Relaxed structures from a DFT study of the reaction Ni(CO)4* → Ni(CO)3* + CO* on Al/Ni-terminated NiAl(110) precovered with 2.1 CH3CH(CH2)CH3 per nm²

They can include metastable forms and reference structures, such as a clean host or a free molecule. Learned potentials proposed many of the starting structures, and made any amorphous part.

A slab (Al32C8H18Ni32), relaxed in rev-vdW-DF2 with the first 32 atoms held:
90
Lattice="9.9787 0 0 -3.3262 9.408 0 0 0 25" pbc="T T F"
Ni 0 0 6
Al 2.495 0 6
Ni 4.989 0 6
Al 7.484 0 6
Al -0.832 2.352 6
Ni 1.663 2.352 6
Al 4.158 2.352 6
Ni 6.652 2.352 6
Ni -1.663 4.704 6
Al 0.832 4.704 6
Ni 3.326 4.704 6
Al 5.821 4.704 6
Al -2.495 7.056 6
Ni 0 7.056 6
Al 2.495 7.056 6
Ni 4.989 7.056 6
Al 0.832 1.176 8.037
Ni 3.326 1.176 8.037
Al 5.821 1.176 8.037
Ni 8.316 1.176 8.037
Ni 0 3.528 8.037
Al 2.495 3.528 8.037
Ni 4.989 3.528 8.037
Al 7.484 3.528 8.037
Al -0.832 5.88 8.037
Ni 1.663 5.88 8.037
Al 4.158 5.88 8.037
Ni 6.653 5.88 8.037
Ni -1.663 8.232 8.037
Al 0.832 8.232 8.037
Ni 3.326 8.232 8.037
Al 5.821 8.232 8.037
Ni 4.981 0.003 10.007
Al -0.821 2.353 10.047
Ni 6.662 2.364 10.046
Al 0.837 4.714 10.034
Ni 3.343 4.701 10.027
Ni 4.992 7.024 10.02
Ni -0.02 7.071 10.034
Al 2.478 7.058 10.035
Al 4.15 9.393 10.027
Ni 0.004 0.015 10.079
Al 2.476 0.001 10.093
Ni 1.668 2.341 10.074
Al 4.179 2.376 10.06
Al 5.83 4.699 10.059
Ni 8.305 4.699 10.053
Al 7.477 7.058 10.111
Ni 8.294 1.162 11.934
Ni 3.402 1.241 11.953
Ni 0.006 3.554 11.959
Ni 1.631 5.883 11.972
Ni 3.308 8.243 11.963
Al 5.828 1.151 12.123
Al 2.491 3.562 12.138
Ni 4.999 3.559 12.061
Ni 6.608 5.849 12.067
Al -0.824 5.895 12.123
Al 4.071 5.927 12.083
Ni -1.69 8.227 12.092
Al 0.853 8.235 12.101
Al 5.76 8.209 12.091
Al 0.805 1.214 12.243
Al 7.521 3.496 12.156
C 6.357 4.312 13.794
C 1.473 0.281 13.988
H 5.308 3.99 14.012
H 6.321 5.418 13.983
H -1.611 8.582 13.957
H 2.432 0.73 14.308
H 8.161 3.165 14.435
H 9.376 0.406 14.65
H 0.442 2.669 14.929
C 7.286 3.676 14.892
H 6.137 1.822 15.015
C 0.41 0.486 15.098
H -1.563 5.515 15.216
C 0.548 1.885 15.699
C 6.522 2.613 15.679
H 7.034 7.811 15.746
C 7.848 4.769 15.798
H 1.541 2.007 16.164
H 5.662 3.062 16.204
C -2.801 8.814 16.177
H 7.032 5.295 16.322
H 7.173 2.136 16.427
H -0.213 2.059 16.475
H -1.452 4.345 16.553
H -1.804 8.84 16.648
H 6.422 8.957 16.966
